Simulation summary

Q: What does PBE+D3(BJ) give for Te-site As (AsTe) in TlGaSeTe (P-6m2, hexagonal) (1 in 8)?
A: The length of lattice vector a is 4.119 Å, the lattice constant c is 16.48 Å, the doped-site bond distance d_avg, averaged over the 3 nearest neighbours is 2.462 Å and the per-atom volume change ΔV/V0 is -2.050 %.

Task: estimate the DFT-PBEsol result for Cd3SSeTe (P3m1, trigonal).
Answer: length of lattice vector a 4.335 Å and lattice constant c 10.67 Å

Q: What does rev-vdW-DF2 give for Sb substituting for Te (next to 3 Mo) in MoVTe4 (P-6m2) (25% Sb)?
A: The length of lattice vector a is 3.513 Å, the lattice constant c is 13.65 Å, the doped-site bond distance d_avg, averaged over the 3 nearest neighbours is 2.797 Å and the per-atom volume change ΔV/V0 is -3.470 %.

Q: What does DFT-PBEsol give for Zr-site vanadium in Ba2ZrTiO6 (Fm-3m, cubic) (1 in 4)?
A: The length of lattice vector a is 8.108 Å, the doped-site bond distance d_avg, averaged over the 6 nearest neighbours is 1.989 Å and the per-atom volume change ΔV/V0 is -1.257 %.

Q: What does DFT-PBE give for Si-site P (PSi) (next to 1 C) in CSi3 (R3m, rhombohedral) (1 in 21)?
A: The length of lattice vector a is 3.406 Å, the lattice constant c is 17.65 Å, the avg. dopant–NN distance is 1.895 Å and the per-atom volume change ΔV/V0 is -0.170 %.

Q: What does DFT-r2SCAN give for Cd-site In (InCd) (site 2 of 2) in Mg2Cd2ZnHgTe6 (C2, monoclinic) (16.7% In)?
A: The length of lattice vector a is 6.490 Å, the cell length b is 19.31 Å, the lattice constant c is 6.499 Å, the doped-site bond distance d_avg, averaged over the 4 nearest neighbours is 2.885 Å and the per-atom volume change ΔV/V0 is 0.989 %.

Task: estimate the DFT-PBE result for N substituting for O (site 3 of 5) in HfWO5 (Pm) (under +2% of biaxial strain in the (100) plane (on the ordered crystal's own axes), 10% N).
Answer: length of lattice vector a 3.916 Å, cell length b 3.902 Å, lattice constant c 6.794 Å, doped-site bond distance d_avg, averaged over the 2 nearest neighbours 1.921 Å and per-atom volume change ΔV/V0 0.411 %

Task: estimate the DFT-PBE result for ordered Ta0.5Nb0.5C (P-6m2, hexagonal).
Answer: length of lattice vector a 3.710 Å, lattice constant c 4.431 Å, D_calc 9.366 g/cc, mean NN distance 2.142 Å and mean nearest-neighbour (NN) distance of carbon for a coordination number of 5 2.171 Å

Q: What does rev-vdW-DF2 give for MnPtS4 (P2/m, monoclinic)?
A: The length of lattice vector a is 5.111 Å, the cell length b is 3.471 Å, the lattice constant c is 6.013 Å, the D_calc is 5.887 g/cc, the mean NN distance is 2.349 Å and the angle β between the conventional lattice vectors a and c is 90.03 deg.

Task: estimate the DFT-PBE result for Si-site As (AsSi) (next to 4 Pd and 2 Pt) in PtPdSi2 (P4mm, tetragonal) (1 in 16).
Answer: length of lattice vector a 3.438 Å, lattice constant c 5.017 Å, doped-site bond distance d_avg, averaged over the 6 nearest neighbours 2.624 Å and per-atom volume change ΔV/V0 1.265 %

Task: estimate the DFT-PBE result for Zn-site Mg (MgZn) in ordered Cd0.5Zn0.5O (R3m, rhombohedral) (14.3% Mg).
Answer: length of lattice vector a 3.425 Å, lattice constant c 17.23 Å, doped-site bond distance d_avg, averaged over the 4 nearest neighbours 2.029 Å and per-atom volume change ΔV/V0 -0.135 %

Task: estimate the DFT-PBEsol result for ZnO (F-43m).
Answer: length of lattice vector a 4.559 Å, D_calc 5.706 g/cc, mean NN distance 1.974 Å and shortest interatomic distance d_min 1.974 Å
Experimentally, it has a = 4.47 Å (zinc-blende). Experimentally, ZnO (zincite, P63mc) has a density of 5.61 g/cm³.

Q: What does DFT-PBE give for Co-site Fe (FeCo) in CoNiCu (P3m1, trigonal) (11.1% Fe)?
A: The length of lattice vector a is 2.506 Å, the lattice constant c is 6.220 Å, the doped-site bond distance d_avg, averaged over the 12 nearest neighbours is 2.519 Å and the per-atom volume change ΔV/V0 is 0.398 %.

Q: What does DFT-r2SCAN give for Sn-site In (InSn) in ordered Sn0.25Ge0.75 (R3m, rhombohedral) (25% In)?
A: The length of lattice vector a is 4.156 Å, the lattice constant c is 20.67 Å, the doped-site bond distance d_avg, averaged over the 4 nearest neighbours is 2.588 Å and the per-atom volume change ΔV/V0 is -0.269 %.

Q: What does DFT-PBEsol give for ordered Ta0.5Nb0.5Te4 (P422, tetragonal)?
A: The length of lattice vector a is 6.476 Å and the lattice constant c is 6.772 Å.

Task: estimate the DFT-PBE result for Fe substituting for Rh in RhCuAl2 (P4/mmm) (12.5% Fe).
Answer: length of lattice vector a 2.993 Å, lattice constant c 6.008 Å, doped-site bond distance d_avg, averaged over the 8 nearest neighbours 2.539 Å and per-atom volume change ΔV/V0 -0.832 %